According to LAK + Landauer transport, interstitial N at the 52.2° Σ75 asymmetric GB in bcc Mo with (3 -4 0)/(2 -11 10) planes (147 sites prescreened with a machine-learned potential, this one at rank 47 from the most stable, 0.67 solute atoms per square nanometre) (remark: the same calculation in r2SCAN missed its lab check on pure metals' clean boundaries) has a ΔRA relative to the clean boundary of 0.061 fΩ m², an AR of 1.06 fΩ m², a mean reflection coefficient for electrons arriving from the (3 -4 0) grain of 55.0 %, a mean reflection coefficient for electrons arriving from the (2 -11 10) grain of 54.3 % and an area-normalised Landauer conductance, G/A of 0.5154 ×10¹⁵ S/m². According to PBEsol + Landauer transport, N at the (11-21)[1-100] symmetric tilt grain boundary in hcp Ru (interstitial segregant, 1.19 atoms/nm² of boundary) (remark: the same calculation in r2SCAN missed its lab check on pure metals' clean boundaries; may not be converged) has a ΔRA relative to the clean boundary of 0.067 fΩ m², an AR of 0.465 fΩ m², a mean electron reflection probability of 42.0 % and an area-normalised Landauer conductance, G/A of 0.9037 ×10¹⁵ S/m². According to LDA + Landauer transport, fcc Cu Σ5 (310)[001] symmetric tilt grain boundary with Mn segregant (replacing Cu, 1.24 solute atoms per nm²) (remark: the same calculation in r2SCAN missed its lab check on pure metals' clean boundaries; the functionals differ widely on the added resistance; what a magnetic solute adds depends strongly on the functional; may not be converged) has a ΔRA relative to the clean boundary of 0.036 fΩ m², an AR of 0.184 fΩ m², a mean electron reflection probability of 17.4 % and an area-normalised Landauer conductance, G/A of 0.9473 ×10¹⁵ S/m².